When SbVO4 [P21/c] is calculated with HISS (remark: not the ground state; doubtful), the computed band gap is 3.05 eV. We ran r2SCAN+SOC on the (11-20) face of SrAuP [P-6m2, hexagonal] (film thickness 8.6 Å) and found that its computed band gap is 0.49 eV. When a (100) slab of Mg2ScSn3 (thickness ≈ 9 Å, indexed as {110} in the underlying tetragonal cell, In substituted for the outermost Mg) is calculated with HSE06 hybrid DFT, the computed band gap is 0.00 eV. We ran DFT (PBEsol) on the (100) face of BeHg2Te3 [Cmc2_1, orthorhombic] (film thickness 6.5 Å) and found that its computed band gap is 1.36 eV. When the (10-10) face of MoCr2 [P6_3/mmc, hexagonal] (film thickness 8.2 Å) is calculated with HSE06 hybrid DFT, the computed band gap is 0.00 eV. When Rb2LiTiCl6 [P-3m1, trigonal] is calculated with HSE06 hybrid DFT (remark: doubtful: the cells may differ in a second way, such as a distortion that only some of them made, so their differences needn't come from the stated change), the computed band gap is 2.56 eV. When the (100) face of CaFeSn3 [I4mm, tetragonal] (film thickness 9.4 Å) is calculated with HSE06 hybrid DFT, the computed band gap is 0.00 eV. We ran v2-sregTM on PrMo2Si2C [P4/mmm, tetragonal] (remark: 4f levels left out) and found that its computed band gap is 0.00 eV.